At the DFT-r2SCAN level, an O atom (bonded to 2 In, 1 Ga and 1 Zn; 2.80 Å from the defect) at an O vacancy holding one H (charge -1; as H on metal; the missing O was bonded to 3 In and 1 Zn; nearest metals Zn at 1.7 Å, In at 1.9 Å, In at 2.0 Å, In at 2.4 Å and Ga at 3.7 Å) in amorphous InGaZnO_x (In/Ga/Zn molar ratio 2/1/1) (remark: such values missed their lab check; a learned potential made the glass; it may ionize in a larger cell; metals trap two of the electrons, and in HSE06 such forms are almost never as stable as charge +1) shows a NQCC C_Q for ¹⁷O of 1.10 MHz and a quadrupolar asymmetry of 0.84.
According to HSE06 ΔSCF on r2SCAN+rVV10 geometries, an N atom (in C11H24HfN3; bonded to 2 C and Hf; one of 2 alike) of reacted HfCp(NMe2)3 (turned into C11H24HfN3 (with H from the slab, on O)) on a-SiO2 (4.1 OH/nm²) (adsorbate coverage of 0.69 per nm²) (remark: not checked against measurements; one small patch, and a learned potential made the glass; the surface is metastable, as it has a lower form; other products may be lower) has a nitrogen 1s core-electron binding-energy shift relative to N bonded to 2 C and Hf in gaseous HfCp(NMe2)3, averaged over 3 such atoms of -0.07 eV.
At the DFT (LDA) level, antipolar orthorhombic (Pbca) HfO2 with S on 1.56% of the anion sites (no applied stress or strain, modeled with a Hf32O63S cell) (remark: not checked against measurements) shows a smallest pseudocubic lattice constant of 4.966 Å, a middle pseudocubic lattice parameter of 5.009 Å and a max(apc, bpc, cpc) of 5.195 Å.
According to r2SCAN-D4/SMD//B3LYP-D4, aq. H2O2 oxidation of GeH2(OH)-SGeH3 (Ge-S bond, GeS2 cluster model) (3 additional explicit water molecules, 1 M etchant, stepwise oxidation) (remark: this method missed its lab check; B3LYP-D4 and ωB97M-V disagree, so the saddle may be misplaced) has a decadic logarithm of the Eyring–Polanyi rate per bond in s⁻¹ at 25 °C with etchant at 1 mol dm⁻³ of -2.1.
According to unimolecular rate theory on ωB97M(2)//PBE0-D3(BJ), gaseous BH2N(C(CH3)(NCH(CH3)2))(CH(CH3)2) (partial pressure 10 Pa in 100 Pa of N2) (remark: the same calculation in ωB97M-V missed its lab check on main-group rates; faster routes may be missing) has a log10 of an upper bound on the summed rates of all one-step unimolecular decomposition channels in s⁻¹ at 300 °C of -2.7 and a log10 of an upper bound on the summed rates of all one-step unimolecular decomposition channels in s⁻¹ at 400 °C of 0.5.
According to DFT-r2SCAN, the silicon-beryllium pair (SiGa–BeGa) in β-Ga2O3 (charge 0, at a 4-fold site of Ga, C1 symmetry, atom: the defect's Si, with 4 O as neighbours) has a largest principal self-force constant with all other atoms frozen of 44.4 eV/Å², a self-force constant along the middle principal axis with the rest of the lattice frozen of 40.8 eV/Å² and an on-site force constant along the softest direction (all other atoms fixed) of 35.3 eV/Å².
According to DFT-r2SCAN, helium at an interstitial site (He_i) in C1 Ta1 in No. 225 (lowest-energy site, He coordinated by 4 C and 4 Ta) has a shortest helium-carbon distance of 2.01 Å, a shortest helium-tantalum distance of 2.08 Å and a distance from He to the nearest ideal Ta lattice site of 1.93 Å.
At the HSE06 on r2SCAN geometries level, Mg on In's site at the P core of the 30° Shockley partial in InP in F-43m (Burgers vector 1/6⟨112⟩, line along ⟨110⟩, glide plane (111), core structure: glide set, with its core atoms paired along the line, one defect per 16.7 Å of line) (remark: the same calculation in r2SCAN missed its lab check in Si; includes the potential of a charged line, which depends on the cell) shows a binding energy to the dislocation (positive = attractive) at a Fermi level 0.55 eV above the VBM of 0.41 eV and a binding energy to the dislocation (positive = attractive) at a Fermi level 1.29 eV above the VBM of 0.41 eV.
At the r2SCAN+rVV10 level, the band of the bend of OH bonded to two Hf (the lower in wavenumber of 2 such; 3 modes per cell) at the reacting site before the step O-H* + O-MoO2Cl* → (O)2MoO2* + HCl (earlier: MoO2Cl2 binds at O-H and loses Cl as HCl) on hydroxylated monoclinic HfO2(001), with 7.6 bridging OH per nm² (1.1 nm² cell) (remark: not checked against measurements) shows an infrared band strength per cell for out-of-plane polarisation of 19 km/mol.
According to DFT-HSE06, an indium atom occupying a magnesium lattice site (InMg) in Mg1 Se8 Zn7 in No. 216 (chemically ordered alloy) has an In–Se nearest-neighbour bond length for charge +1 of 2.57 Å and a displacement of In from the lattice site in charge state +1 of 0.02 Å.
At the DFT-HSE06 level, a copper atom occupying a titanium lattice site (CuTi) in tetragonal SrTiO3 (spin state with total moment 1 μB for defect charge +2 and 0 μB for defect charge +1) (remark: a lower electronic state was found; depends on the cell's size; may include a distortion of the host itself; from an extrapolated curve; such values missed their lab check) shows a Franck–Condon energy EFC in final charge state +2, from the ground-state geometry of initial charge state +1 of 1.08 eV and a SHR in charge state +2, from the geometry of charge state +1 of 28.
At the PBE0-D3(BJ) on r2SCAN+rVV10 geometries level, one N2 molecule in InGaZnO4 with an amorphous structure (at one cell's bottleneck, in a ring of 4 In, 2 Zn and 6 O atoms, centred 1.84 Å from the nearest atom of the undisturbed glass, closest contact N to Zn 2.06 Å) (remark: not checked against measurements; a learned potential made the glass; bonds of the glass change; a lower path may be missing) shows an activation energy of permeability (peak of the lowest-barrier path across the glass, gas-phase reference) of 3.95 eV and a migration energy Em (deepest site to the peak of the lowest-barrier path across the glass) of 2.70 eV.
At the ωB97M-V/SMD//B3LYP-D4 level, the intermediate in the aqueous oxidation of the Ge-Ge bond of GeH(GeH3)(OH)-GeH3 (a cluster model of germanium) by peracetic acid with HF (3 further explicit waters, etchant at 1 mol/L, its parts already together, multistep oxidation; at this point: adduct) shows a Ge–Ge(leaving group) Wiberg bond index of 0.97, a partial charge on the central Ge from IAO population analysis of 0.51 e and an IAO-derived partial atomic charge on the Ge being displaced of 0.28 e.
At the DFT-r2SCAN level, a Ga vacancy near the interface of Si3N4 on the polar faces of Al0.25Ga0.75N (distance into Al0.25Ga0.75N from interface 1 of 3.2 Å, interface 1 being the metal-polar (0001) face of Al0.25Ga0.75N against Si3N4, neighbours 4 N) (remark: one site in one model; a broken-symmetry spin state; the same calculation in HSE06 missed its lab check) shows an effective electron correlation energy, U_eff, of the defect in charge state 0 of 1.29 eV.
At the ωB97M-V//ωB97X-D3(BJ) level, the homogeneous gas reaction in which RhHCl2 and BH3 swap ligands to yield RhH2Cl and BH2Cl (remark: not checked against measurements) shows a molar reaction enthalpy ΔrH at T = 298 K of -76.4 kJ mol⁻¹, a Gibbs free energy of reaction at 100 °C and 1 bar of -76.7 kJ mol⁻¹, a Gibbs free energy of reaction at 200 °C and 1 bar of -77.1 kJ mol⁻¹, a Gibbs free energy of reaction at 300 °C and 1 bar of -77.5 kJ mol⁻¹ and a Gibbs free energy of reaction at 400 °C and 1 bar of -78.0 kJ mol⁻¹.
According to r2SCAN on HSE06 geometries, the vacancy-hafnium pair (VAl–HfAl) in alpha-Al2O3 in No. 167 (charge -1, spin 1/2, about C1 symmetry, nucleus: Al with 6 O at 1.85 to 1.94 Å, 1.89 Å from the atom with the most spin) has a ²⁷Al quadrupolar coupling constant of -3.24 MHz and an atomic spin population (Voronoi partitioning) of -0.005 electrons.